Simulation summary

At the r²SCAN+rVV10 level, a 2D form of Sn2GeMgO4 (-0.8% uniaxial strain along the shortest lattice vector) shows a reciprocal of the direction-averaged inverse hole effective mass of 4.902 m₀, an energy relative to the unstrained structure of 0.211 meV/atom and a σ_2D (uniaxial, tensile positive) of -0.240 N/m.